aminated monoclinic HfO₂(001) (bridging NH₂: 3.8 nm⁻², bridging OH: 3.8 nm⁻²), N atom (bonded to 2 C and Hf, and to Hf of the surface) of intact adsorbed Hf(NMe2)4, θ = 0.95 nm⁻² by r2SCAN ΔSCF on r2SCAN+rVV10 geometries (remark: not checked against measurements; the surface is metastable, as it has a lower form; at best metastable, as a reacted form is lower) → N 1s XPS peak shift in binding energy, with N bonded to 2 C and one Hf in vapor-phase Hf(NMe2)4 set to zero -1.14 eV, initial-state contribution to ΔCEBE(N 1s) w.r.t. N bonded to 2 C and Hf in an isolated Hf(NMe2)4 molecule 0.00 eV, final-state contribution to the N 1s binding energy shift relative to N bonded to 2 C and Hf in gas-phase Hf(NMe2)4 -1.14 eV